Q: What does DFT (PBEsol) give for FeIr2Rh in I4/mmm, No. 139?
A: The incompressibility is 296 GPa.

Measurements on CuAlSe2 (chalcopyrite, I-42d) find a bulk modulus of 84 GPa.
Task: estimate the r2SCAN+D3(BJ) result for CuAlSe2 in C2, No. 5.
Answer: incompressibility 32 GPa

Task: estimate the hybrid DFT (HSE06) result for In2Al2PAs3 in Cmm2, No. 35.
Answer: incompressibility 70 GPa

Q: What does MACE-MPA-0 (machine-learned potential) give for Mg2Cd2ZnTe5 in I-4m2, No. 119?
A: The incompressibility is 36 GPa.

Task: estimate the MACE-MPA-0 (machine-learned potential) result for BaN3Br in P21/m, No. 11.
Answer: incompressibility 39 GPa

Task: estimate the DFT (PBEsol) result for TiNi4Al5 in P4/mmm.
Answer: incompressibility 158 GPa

Q: What does PET-OMat-S (machine-learned potential) give for Mg2NiAg in Fm-3m, No. 225?
A: The incompressibility is 75 GPa.

Task: estimate the rVV10 result for Ca2HfThBr12 in Pmm2.
Answer: incompressibility 27 GPa

Task: estimate the DFT (PBEsol) result for YScAg4 in P4/mmm, No. 123.
Answer: incompressibility 96 GPa

Task: estimate the MEAM (force field) result for Ti5Co in P63/mmc, No. 194 (remark: doubtful: it relaxed to a cell whose proportions differ from the given one's by over 8%).
Answer: incompressibility 122 GPa

Task: estimate the DFT (PBEsol) result for PdPtAg2O4 in P2/m, No. 10.
Answer: incompressibility 140 GPa

Q: What does hybrid DFT (HSE06) give for GaBSi4P2 in I-4, No. 82?
A: The incompressibility is 105 GPa.

Task: estimate the rVV10 result for Sc2Sb2SeS5 in Pm, No. 6.
Answer: incompressibility 37 GPa

Task: estimate the DFT (PBEsol) result for Yb2Ni4AsP3 in Amm2, No. 38 (remark: doubtful: it relaxed to a cell whose proportions differ from the given one's by over 8%).
Answer: incompressibility 139 GPa

Task: estimate the DFT (PBEsol) result for Ti3MoCu2 in P4/mmm.
Answer: incompressibility 152 GPa

Task: estimate the MACE-MPA-0 (machine-learned potential) result for Fe9Ge in C2/m.
Answer: incompressibility 196 GPa

Task: estimate the PET-OMat-S (machine-learned potential) result for Sc8C4Sb2AsP in Imm2, No. 44.
Answer: incompressibility 101 GPa

Q: What does DFT (PBEsol) give for Cs2PdH6 in Fm-3m, No. 225?
A: The incompressibility is 14 GPa.

Task: estimate the PET-OMat-S (machine-learned potential) result for MgAl2GeN4 in I-42m.
Answer: incompressibility 169 GPa

Q: What does PET-OMat-S (machine-learned potential) give for Mn2FePtNi4Pd4 in P1, No. 1?
A: The incompressibility is 157 GPa.

Task: estimate the DFT (PBEsol) result for CrPdAu2 in P4/mmm.
Answer: incompressibility 172 GPa

Task: estimate the DFT (PBEsol) result for Y2Co2In in P4/mbm, No. 127.
Answer: incompressibility 92 GPa

Q: What does SevenNet-0 (machine-learned potential) give for Ti8AlGa5 in C2/m, No. 12?
A: The incompressibility is 118 GPa.

Task: estimate the rVV10 result for SnHfSe3 in P21/m.
Answer: incompressibility 32 GPa